{"compound": "lanthanum palladium zinc oxide La2PdZnO6", "space_group": "R-3, no. 148", "method": "r2SCAN meta-GGA", "volume [Å³ per atom]": 12}
{"compound": "copper cadmium arsenide CuCdAs", "space_group": "P63mc, no. 186", "method": "DFT (PBEsol)", "volume [Å³ per atom]": 20}